LAK predicts that tetragonal HfTiNbN3 [I4mm, #107] (under an applied pressure of 4.5 GPa) has a calculated bandgap of 0.00 eV.